Calculated properties

Li2BaPb3(20-21) slab [P6/mmm]; PBEsol; specific surface energy 0.57 J/m^2
TiRhSi(100) slab [Pnma]; r2SCAN; specific surface energy 2.45 J/m^2
hexagonal InGaO3 [P63/mmc], (10-11) surface; r2SCAN+rVV10; specific surface energy 1.63 J/m^2
AlB2-type HfB2 [P6/mmm], (0001) surface; r2SCAN; specific surface energy 4.13 J/m^2
MgFeGe(001) slab [P4/nmm]; r2SCAN; specific surface energy 0.88 J/m^2
Rh2Au(01-11) slab [P-3m1]; r2SCAN; specific surface energy 1.58 J/m^2
Ag2In2Te3S(101) slab [C2]; r2SCAN+rVV10; specific surface energy 0.42 J/m^2
SrCaTl [Pnma], (210) surface; r2SCAN; specific surface energy 0.55 J/m^2
BiFeO(301) slab [P2/c]; r2SCAN+rVV10 (remark: perhaps lowered by a distortion); specific surface energy 0.55 J/m^2
AuPb3(111) slab [I-42m]; r2SCAN+rVV10; specific surface energy 0.63 J/m^2
KLaSi(CN2)4(001) slab [P21212]; r2SCAN+rVV10; specific surface energy 0.37 J/m^2
Cd4BeS5 [I-4], (210) surface; r2SCAN+rVV10; specific surface energy 0.60 J/m^2